Simulation summary

With BLYP, we obtain for FeIr₃ (Pm-3m) (remark: doubtful) a max. atomic spin moment ms of 2.452 μ_B.

With r2SCAN+SOC, we obtain for the (001) surface plane of Ba₂Au (Fd-3m) (9.9 Å film) (remark: doubtful: it includes the strain energy of another functional's geometry) a surface energy σ of 0.4 J/m^2.

With HSEsol, we obtain for ruthenium at the rhodium position in V₂WRh (P4/mmm) (1 in 8) a density of states N(E) averaged over approximately EF ± 0.4 eV of 0.752 states/eV per atom.

With evGW0@r2SCAN, we obtain for alpha-KB₃H₈ a theoretical largest eigenvalue gap in the neighborhood of the Fermi level of 9.292 eV and a theoretical gap between the highest occupied and lowest unoccupied levels of 9.292 eV.

Calculations on the (010) surface plane of CaPb₂Te₃ (Immm) (9.6 Å film) with r2SCAN meta-GGA yield an electron affinity of 3.3 eV.

With DFT (PBEsol), we obtain for platinum at the chromium position in KCrO₂ (C2/m) (1 in 8) a theoretical largest eigenvalue gap in the neighborhood of the Fermi level of 0.657 eV and a theoretical gap between the highest occupied and lowest unoccupied levels of 0.657 eV.

With M05, we obtain for MgZnTe₂ (Fdd2) a theoretical bandgap energy of 3.8 eV.

With v2-sregTM, we obtain for KAuSeS (I4/m) an effective mass of electrons of 0.67 mₑ.

With HSE06 hybrid DFT, we obtain for the (101) surface of Nb4W5Mo (P4/mmm) (12.5 Å film) a theoretical bandgap energy of 0.0 eV.

Calculations on the (100) surface plane of MnCoSn₄ (I422) (6.4 Å film) with HSE06 hybrid DFT (remark: doubtful) yield a workfunction of 4.0 eV.

With HSEsol, we obtain for Mn substituting for V in V2MoB6 (P6/mmm) (1 in 6) a density of states N(E) averaged over approximately EF ± 0.4 eV of 0.286 states/eV per atom, a spin polarisation of the electronic states near the Fermi level of 1.59 %, a cell spin magnetic moment of 4.354 μ_B and a max. atomic spin moment ms of 3.583 μ_B.

Calculations on MgHgSe₂ (Pmn2₁) with HSEsol yield a theoretical largest eigenvalue gap in the neighborhood of the Fermi level of 1.194 eV and a theoretical gap between the highest occupied and lowest unoccupied levels of 1.194 eV.